hexagonal ZrSe (#189); LDA (remark: doubtful: it includes the strain energy of another functional's geometry); formation energy: -1.11 eV atom⁻¹
NaInSnF6 (P312); HSE; theoretical direct band gap: 3.998 eV
tetragonal HgBe₄Te₅ (#119); PET-OMat-S+D3(BJ) (machine-learned potential); elastic constant C44: 39.33 GPa; Hill-averaged Poisson ratio: 0.271; longitudinal sound velocity vl (polycrystalline): 4.025 km/s; polycrystalline shear wave velocity: 2.256 km/s; ΘD (elastic): 258.9 K
Zn4NiAgGa2 (P4/mmm); HISS; theoretical band gap: 0.00 eV